| formula | space group | case | functional | remark | result |
|---|---|---|---|---|---|
| layer of atomic N on the Si-terminated C49-TiSi2(021) surface | - | axes a < c < b, 9.8 N atoms/nm² | RPBE on rescaled rev-vdW-DF2 geometries | the same calculation in rev-vdW-DF2 missed its lab check on pure metals; the real surface would probably be partly covered by its own adatoms; the layer reconstructs the surface, and other reconstructions may be lower; metastable, as a structure with one of the layer's atoms under the surface lies lower | average binding energy per N with μ_N = E(NH$_3$, g) − (3/2) E(H$_2$, g), negative if exothermic 0.31 eV |
| ZrSiO4 | I41/amd | vacancy of O next to a vacancy of O, charge -3, spin 1/2, about C1 symmetry, nucleus: Zr with 6 O at 2.13 to 2.72 Å and 1 Zr at 3.09 Å, 3.09 Å from the atom with the most spin | DD-PBE0 on HSE06 geometries | hardly checked against measurements for such a metal; the orbital term is left out, and may be large; the isotropic part lacks core polarization | axial hyperfine parameter b of ⁹¹Zr (defined by A∥ = a + 2b) -9.55 MHz |
| interstitial hydrogen in amorphous indium aluminum oxide (In:Al = 2:1) | - | charge -1, as a hydroxyl whose O is bonded to Al at 1.82 Å, In at 2.16 Å, with the next O 1.44 Å from H | r2SCAN meta-GGA | a learned potential made the glass; this method's wavenumbers just missed their lab check | O-H stretching vibration wavenumber without anharmonic correction 2773 cm-1; O-H bond length 1.009 Å; q$_{Bader}$(H) 0.64 e |
| non-crystalline Ga-Zn oxide of metal composition Ga:Zn = 5:1 | - | O atom (neighbours Ga at 1.83 Å (which has 4 O), Ga at 1.89 Å (5 O), Ga at 1.98 Å (5 O)), defect-free, quenched sample 1, rearranged to a lower form, 1 eV broadening, energy scale calibrated to ZnO's measured peak | r2SCAN with half a core hole | such values missed their lab check; a learned potential made the glass | O K-edge XANES onset energy at σ = 0.25 Mb 533.18 eV; intensity-weighted mean energy of the O K-edge absorption (528–548 eV) 539.43 eV; O K-edge NEXAFS peak position (1st of 2) 537.0 eV; O K-edge photoabsorption peak location (no. 2 of 2) 540.9 eV |